Computed values

| Crystal | Symmetry | System | Functional | Remark | Result |
|---|---|---|---|---|---|
| Fe3Mn2NiPt6 | C2/m | - | r2SCAN | not the ground state | average volume per atom 14.2 A^3/atom |
| Cr3Si-type PtV3 | - | Fe_V, substitution level 1/24 | PBEsol | - | lattice parameter along the a axis 4.745 angstrom; ⟨d⟩ from the doped site to its 14 NNs 2.745 angstrom; volume change per atom -0.549 % |